Calculated properties

According to r2SCAN+U, Na2FeAlMo2O10 (space group No. 187) has a volume of 13.2 Å³/atom.